With HSE06, we obtain for a gold interstitial (Au_i) in Ga7AlAs8 (#216) (an ordered alloy) a distance from the Au atom to its nearest neighbour, Ga (charge +1) of 2.45 Å and a distance from the Au atom to its nearest neighbour, As (charge -1) of 2.39 Å.